1. (101) surface of α-cristobalite SiO2 with 4.9 Q³ silanols/nm², band of the Si-O stretch of OH bonded to Si (mixed with the motion of the slab's own bonds; 3 modes per cell) at the reacting site after the step Y-O-H* + HfCl4 → Y-O-HfCl3* + HCl (earlier: YCp3 binds at O-H and loses Cp as CpH, then H2O replaces the grafted group's Cp with OH, releasing CpH (twice)), supercell cross-section 1.6 nm²: r²SCAN+rVV10 (remark: such values missed their lab check in r2SCAN+rVV10; one OH had gained or lost an atom beforehand, which the equation doesn't show; the product may have lower forms) intensity-weighted average harmonic wavenumber 913 1/cm, vibrational wavenumber in the harmonic approximation with hydrogen exchanged for deuterium 913 1/cm